{"compound": "an SnS-type monolayer of Ge2SSe (Ge and S above, Ge and Se below)", "system": "in a form with no polar shift, on the polar form's lattice", "method": "DFT-LDA", "remark": "not checked against measurements", "energy measured from that of the polar phase [meV per 4-atom cell]": 67.57}
{"compound": "monolayer SiTe (SnS type)", "system": "diagonal-polar structure, own optimized cell", "method": "r²SCAN", "remark": "not checked against measurements; the gap closes away from the polar form, so it's sensitive to the k-mesh; the gap closes, so it's sensitive to the k-mesh", "energy measured from that of the polar phase [meV per 4-atom cell]": 44.08}
{"compound": "an SnS-type monolayer of PbGeSSe (Ge and Se above, Pb and S below)", "system": "in a form with no polar shift, on the polar form's lattice", "method": "DFT-LDA", "remark": "not checked against measurements", "energy measured from that of the polar phase [meV per 4-atom cell]": 25.45}
{"compound": "PbSnSeTe in SnS-type monolayer form, Sn and Te up, Pb and Se down", "system": "paraelectric reference structure, lattice constants of the ferroelectric phase", "method": "DFT-LDA", "remark": "not checked against measurements; it has no polar well", "energy measured from that of the polar phase [meV per 4-atom cell]": 0.00}
{"compound": "monolayer SiGeTe2 in the SnS structure, Si and Te on top, Ge and Te at the bottom", "system": "in a form that is relaxed from a start with the two planes slid opposite ways, and the metals close together between the chalcogens, on the polar form's lattice", "method": "DFT-LDA", "remark": "not checked against measurements; the gap closes, so it's sensitive to the k-mesh", "energy measured from that of the polar phase [meV per 4-atom cell]": -117.70}
{"compound": "monolayer SnGeTe2 in the SnS structure, Ge and Te on top, Sn and Te at the bottom", "system": "diagonal-polar structure, own optimized cell", "method": "DFT-LDA", "remark": "not checked against measurements", "energy measured from that of the polar phase [meV per 4-atom cell]": 4.43}
{"compound": "an SnS-type monolayer of GeSe", "system": "at +1% biaxial strain, in a form that is relaxed from a start with the two planes slid opposite ways, and the metals close together between the chalcogens, on the polar form's lattice", "method": "r²SCAN+rVV10", "remark": "not checked against measurements", "energy measured from that of the polar phase [meV per 4-atom cell]": -60.21}